DFT results

Calculations on monoclinic Ga$_{2}$O$_{3}$ (gallium oxide) in C2/m, #12 (isostructural with β-Ga2O3, b < c < a setting, β = 104°, [010] compressive loading, remaining stresses relaxed to zero) with DFT (r2SCAN) yield a d(Ga–O) of the most stretched bond at compressive strain ε$_{c}$ = 10% of 2.132 angstrom.